- Ba1 P1 Pt1 in P2_13: DFT (PBE) (remark: doubtful: it includes the strain energy of another functional's geometry) formation energy from the elements -1.08 eV atom⁻¹
- Au1 Na2 Nb1 O4 in P-6m2: MACE-MPA-0 (machine-learned potential) formation energy from the elements -1.57 eV atom⁻¹